HSE06-D3(BJ)//r²SCAN+rVV10 with a CCSD(T) cluster correction run on SiO2(0001) (α-quartz, bare, siloxane termination), reaction H2S → SH* + H* (dissociative adsorption), simulation cell of area 1.44 nm² (remark: r2SCAN+rVV10 missed its lab check on barriers; may be largely strain; the products lie above the transition state; the saddle covers only part of the step; the saddle may be that of another motion) finished: Ea (from the adsorbed state) = 2.45 eV, ΔE‡ relative to separated reactants = 2.24 eV